First-principles data

According to r2SCAN, the 99Ru Mössbauer spectrum of FeRuIr2 (space group I4/mmm) has a Ru Mössbauer shift δ (w.r.t. Ru metal) of -0.16 mm/s. At the r2SCAN level, V2IrC (space group R3m) shows a DOS at E_F of 0.43 per eV per atom. According to r2SCAN, CrFe2Ir9 (space group P4/mmm) (remark: metallic, and in good metals electrons carry most of the heat) has a ratio of bulk to shear moduli (K/G) of 1.71, a P-wave velocity V_P of 5.35 km s⁻¹, a v_t of 3.07 km s⁻¹, a mean sound speed of 3.41 km s⁻¹, a T_D of 423 K and a minimum lattice contribution to the thermal conductivity of 1.1 W/mK. According to r2SCAN+U+rVV10, hohmannite (Fe2O(SO4)2·8H2O) has a Weiss temperature θ_W of -518 K.